Calculated properties

We ran PBEsol on rhombohedral CaSiGe (R3m) and found that its cell volume per atom is 23 Å^3/atom.
We ran PBEsol on a cubic Ti₂MoAl(1 1 0) slab (Fm-3m) (4.4 Å film) and found that its density of states within about 0.2 eV of the Fermi energy is 1.565 states/eV per atom.
We ran PBE on a MnP-type WP(0 0 1) slab (6.2 Å film) and found that its E_vac − EF is 5.0 eV.
As measured, Fe0.6Ni0.4 (alloy, Fm-3m) has an ordered moment of 2.44 μB (polycrystal, for Fe, 298 K, disordered, neutron scattering). When orthorhombic Fe₃Ni₂ (Immm) is calculated with PBE, the density of states within about 0.2 eV of the Fermi energy is 0.844 states/eV per atom, the spin polarization around the Fermi energy is -57.54 % and the largest on-site spin moment is 2.690 μ_B.
We ran PBEsol on a trigonal Hf₂TiCN₂(11-20) slab (P3m1) (6.3 Å film) and found that its surface energy per unit area is 3.3 J m-2.
We ran PBEsol on a (0001) thin film of Co (about 12 Å thick, with Ir for the outermost Co) and found that its density of states within about 0.2 eV of the Fermi energy is 1.023 states/eV per atom, its spin polarization around the Fermi energy is -26.83 % and its largest on-site spin moment is 1.756 μ_B.
When monoclinic CoCu₅ (P2/m) is calculated with r2SCAN, the density of states within about 0.2 eV of the Fermi energy is 0.469 states/eV per atom, the spin polarization around the Fermi energy is -39.34 % and the largest on-site spin moment is 1.844 μ_B.
When a (001) thin film of YbTe (about 12 Å thick, with Zn for the outermost Yb) is calculated with PBEsol, the average distance from each atom to its closest neighbor is 2.933 angstrom, the thickness excluding van der Waals radii is 9.377 angstrom and the dNN between a substituted site and the rest of the film is 2.860 angstrom.
When a LiNbO3-type ZnTiO₃(11-20) slab (R3c) (7.7 Å film) is calculated with PBE, the surface energy per unit area is 0.9 J m-2.
When the (001) surface of α-MoSi2 (I4/mmm) (7.8 Å film) is calculated with LDA, the density of states within about 0.2 eV of the Fermi energy is 0.462 states/eV per atom.
When a cinnabar-type HgSe(10-10) slab (P3₁21) (13.5 Å film) is calculated with PET-MAD-S 1.6 (machine-learned potential), the surface energy per unit area is 0.3 J m-2.
We ran PBE+D3(BJ) on silicon incorporated on the antimony sublattice (site 3 of 3) in trigonal Al₆PAs₂Sb₃ (P3m1) (1 in 12) (remark: doubtful) and found that its cell spin magnetic moment is 0.028 μ_B and its largest on-site spin moment is 0.003 μ_B.
When a neutral O vacancy in a sheet of CrOCl (24-atom cell) is calculated with vdW-DF-C09, the ionization energy is 5.5 eV.
We ran LDA on a neutral P vacancy (site 1 of 2) in Ga2NP (P3m1) (32-atom cell) (remark: doubtful) and found that its cell spin magnetic moment is 0.000 μ_B and its largest on-site spin moment is 0.000 μ_B.
We ran AM05 on a neutral vacancy on the titanium sublattice (next to 6 C) in rhombohedral Ti₂CN (R-3m) (32-atom cell, from the pure elements) (remark: doubtful: it includes the strain energy of another functional's geometry) and found that its defect formation enthalpy ΔHf is 8.3 eV.
When a two-dimensional crystal of monoclinic ordered Sn₀.₂₅Ge₀.₇₅S₀.₃₇₅Se₀.₆₂₅ (Pm) (2 layers) is calculated with rev-vdW-DF2 (remark: doubtful: the reference from which the result counts may be unsound), the CBM depth below vacuum is 3.9 eV.
We ran LDA on 4H-Ag (P63/mmc) and found that its density of states within about 0.4 eV of the Fermi energy is 0.276 states/eV per atom.
We ran r2SCAN on orthorhombic Re₂AlB₂ (Cmmm) and found that its a-axis lattice constant is 3.042 angstrom, its b lattice parameter is 11.53 angstrom, its c-axis lattice parameter is 3.024 angstrom, its mass density is 13.19 g/cm3, its average distance from each atom to its closest neighbor is 2.120 angstrom and its smallest interatomic separation is 1.835 angstrom.
We ran PBE on a trigonal K₂O(0001) slab (P-3) (18.1 Å film) and found that its ionization energy is 1.8 eV.
We ran PBEsol on a (11-20) film of ThHg2 (about 7 Å thick) and found that its E_vac − EF is 4.1 eV.
When a trigonal ordered MgS₀.₅Se₀.₂₅Te₀.₂₅(11-20) slab (P3m1) (6.3 Å film) is calculated with PBE, the CBM depth below vacuum is 3.2 eV.
We ran PBEsol on iodine incorporated on the selenium sublattice (next to 3 Sn) in a sheet of TiSn₂Se₆ (1 in 18) and found that its energy of substitution is -0.7 eV.
As measured, FeTe2 (Pnnm) has a = 5.26 Å (ε, oP6, on the paper's own axes) and a density of 8.07 g/cm³ (marcasite, from X-ray cell). We ran r2SCAN on marcasite FeTe2 (Pnnm) and found that its a-axis lattice constant is 5.246 angstrom, its b lattice parameter is 6.245 angstrom, its c-axis lattice parameter is 3.880 angstrom, its mass density is 8.125 g/cm3, its average distance from each atom to its closest neighbor is 2.554 angstrom and its average bond length from Te to its 3 closest atoms is 2.563 angstrom.
We ran RPBE+D3 on a corundum-type Ga₂O₃(0001) slab (6.7 Å film) (remark: doubtful: it includes the strain energy of another functional's geometry) and found that its surface energy per unit area is 1.7 J m-2.
We ran PBE0@PBE on a two-dimensional crystal of monoclinic ordered W₀.₅Mo₀.₅O₃ (Pm) (1 layer) and found that its calculated E_gap is 3.4 eV.
When monoclinic GeSi₂N₄ (Pm) is calculated with PBEsol, the calculated E_gap is 3.7 eV.
When a neutral vacancy on the indium sublattice (site 2 of 2) in trigonal InGa₂N₃ (P3m1) (36-atom cell, from the pure elements) is calculated with PBEsol, the defect formation enthalpy ΔHf is 5.7 eV.
We ran PBE on hexagonal Be₂YN₂Br (P-6m2) and found that its density of states within about 0.2 eV of the Fermi energy is 0.343 states/eV per atom.
When neutral gallium on the indium site in rhombohedral InGaZnO₄ (R3m) (28-atom cell, from the pure elements) is calculated with PBE+D3(BJ) (remark: doubtful: it includes the strain energy of another functional's geometry), the defect formation enthalpy ΔHf is -0.5 eV.
We ran RPBE on NbW2 (Cmmm) and found that its calculated E_gap is 0.0 eV.
When an orthorhombic ordered PtGe₀.₅Si₀.₅(1 0 0) slab (Pmn2₁) (7.3 Å film) is calculated with PBE, the surface energy per unit area is 1.2 J m-2.
When a sheet of tetradymite (Bi2Te2S) (R-3m) (1 layer) is calculated with r²SCAN+D3(BJ), the ionization energy is 5.6 eV.